When FeNi5 in P4/mmm is calculated with HSEsol, the calculated band gap is 0.00 eV.

We ran DFT-LDA on Zr at the Ta position in HfTaC2 in R-3m (site fraction 1/7) (remark: doubtful: it includes the strain energy of another functional's geometry) and found that its substitution energy is -0.36 eV.

When a (100) slab of Zr8Cu in I4/mmm (18.9-Å-thick slab) is calculated with DFT-LDA, the electronic density of states near the Fermi level (within about 0.2 eV) is 1.321 states/eV per atom.

We ran SOGGA on Zr at the Sc position in a sheet of ScSe2 (site fraction 1/12) and found that its CBM depth below vacuum is 4.95 eV.

We ran HSE06 hybrid DFT on a neutral P-on-Pt antisite (11-fold site) in Pt5CdP in P4/mmm (28-atom cell, from the pure elements) (remark: doubtful: it includes the strain energy of another functional's geometry) and found that its defect formation enthalpy ΔHf is 1.01 eV.

We ran TM on a (100) slab of RbAgI2 in I-4m2 (9.0-Å-thick slab) and found that its CBM depth below vacuum is 2.77 eV.

We ran rev-vdW-DF2 on a sheet of ZrSnSSe3 in Pm (1 layer) (remark: doubtful: differences from other cells or methods may come from unequal k-meshes, smearings or other settings) and found that its cleaving energy is 0.31 J m-2.

We ran HSE06 hybrid DFT on Al4PAs2Sb in Amm2 and found that its calculated largest eigenvalue gap in the neighborhood of the Fermi level is 1.356 eV and its calculated E_LUMO − E_HOMO is 1.356 eV.

When SiO2 in P1 is calculated with v2-sregTM, the calculated largest eigenvalue gap in the neighborhood of the Fermi level is 5.905 eV and the calculated E_LUMO − E_HOMO is 5.905 eV. Experiment gives SiO2 (amorphous) a band gap of 8.9 eV (approximate).

When a neutral Y vacancy defect in YNiCu in Pmma (24-atom host supercell, chemical potentials taken from the elemental phases) is calculated with SevenNet-0 (machine-learned potential) (remark: doubtful: it relaxed to a cell whose proportions differ from the given one's by over 8%), the defect formation enthalpy ΔHf is 3.06 eV.

When In at the Hg position in HgGeF6 in R-3 (site fraction 1/4) is calculated with r2SCAN meta-GGA (remark: doubtful), the relative change in mean atomic volume is 1.023 %.

We ran HSE06 hybrid DFT on a (0001) slab of Mg2Sc2Ag3 in R-3m (7.1-Å-thick slab) and found that its electronic density of states near the Fermi level (within about 0.2 eV) is 0.585 states/eV per atom.